Simulation summary

1. V2CrMn (#216): r2SCAN + SOC μ_orb of Cr (spins ∥ a) -0.019 μB, μ_orb of Mn (spins ∥ a) 0.003 μB